formula  space group  theory  remark  result
BiLaSiV₃  Amm2, orthorhombic  DFT-r2SCAN  the magnetic order is undecided  maximum atomic magnetic moment μ_max 2.09 μ_B; magnetisation μ0M 0.05 T; magnitude of the spin polarisation of the Fermi-level density of states 0.00 %; magnetic energy difference ΔE = E_other − EFM (lowest-energy other order) 1 meV per magnetic atom
BaAg2MnO6  P1  DFT-r2SCAN  the magnetic order is undecided  maximum atomic magnetic moment μ_max 1.10 μ_B; magnetisation μ0M 0.08 T; magnitude of the spin polarisation of the Fermi-level density of states 99 %; magnetic energy difference ΔE = E_other − EFM (lowest-energy other order) 0.0 meV per magnetic atom
Fe4Mo2O9  P-1  r²SCAN+U  the magnetic order is undecided  maximum atomic magnetic moment μ_max 3.92 μ_B; magnetisation μ0M 0.00 T; magnetic energy difference ΔE = E_other − EFM (lowest-energy other order) -253 meV per magnetic atom
Fe₂Mg₂Se₅  C2/m, monoclinic  DFT-r2SCAN  -  maximum atomic magnetic moment μ_max 3.67 μ_B; magnetisation μ0M 0.00 T; magnetic energy difference ΔE = E_other − EFM (lowest-energy other order) -174 meV per magnetic atom